Calculated properties

Calculations on barium iron arsenide (BaFe2As2) [I4/mmm] with r2SCAN yield a magnetic moment per atom of 0.0 μB per atom.

With r2SCAN+rVV10, we obtain for stannite HgCu2GeTe4 [I-42m] a magnetic moment per atom of 0.0 μB per atom.

Calculations on KAc3GeTe3 [R3m] with r2SCAN+rVV10 yield a magnetic moment per atom of 0.0 μB per atom.

Calculations on Li2MgO2 [P42/nmc] with HSE06 yield a magnetic moment per atom of 0.0 μB per atom.

With r2SCAN+rVV10, we obtain for tungsten hexaazide (W(N3)6) [P-3] a magnetic moment per atom of 0.0 μB per atom.

With r2SCAN, we obtain for Ba3SnSeS3 [R3m] a magnetic moment per atom of 0.0 μB per atom.

With r2SCAN, we obtain for nickel monoxide (NiO) [P6_3mc] a magnetic moment per atom of 0.0 μB per atom.

Calculations on lead aluminate (PbAl2O4) [Ama2] with r2SCAN yield a magnetic moment per atom of 0.0 μB per atom.